First-principles data

Q: What does DFT-r2SCAN give for LiScPu₂O₈ (lithium scandium plutonium oxide) (Cmmm)?
A: The nearest-neighbour bond length d(Pu–O) is 1.91 Å, the nearest-neighbour bond length d(Sc–O) is 2.05 Å and the nearest-neighbour bond length d(Li–O) is 2.10 Å.